GFN1-xTB (tight binding) run on Ga2Al2BP5 (space group Cm, #8) finished: shear sound speed (polycrystalline) = 3.670 km/s, Debye temperature derived from elastic moduli = 450.3 K
PET-MAD-S 1.6 (machine-learned potential) run on Hf2Zr4Si3 (space group Amm2, #38) finished: shear sound speed (polycrystalline) = 2.925 km/s, Debye temperature derived from elastic moduli = 359.7 K
MACE-MPA-0 (machine-learned potential) run on Y8Co3CuS4 (space group Cm, #8) finished: shear sound speed (polycrystalline) = 2.895 km/s, Debye temperature derived from elastic moduli = 345.7 K
PET-OMAD-S+D3(BJ) (machine-learned potential) run on BaGaAlSeS3 (space group Aem2) finished: shear sound speed (polycrystalline) = 2.172 km/s, Debye temperature derived from elastic moduli = 248.1 K